Calculated properties

DFT-r2SCAN gives La₄Pt₃Si (Pmn2₁) a magnetic moment of 0.00 μB per atom. DFT-PBEsol gives AlCa₂Pt₂ (C2/c) a magnetic moment of 0.00 μB per atom. DFT-r2SCAN gives GeIrTh (Pnma) a magnetic moment of 0.00 μB per atom. r2SCAN+rVV10 gives thallium bismuth selenide (R3m) a magnetic moment of 0.00 μB per atom.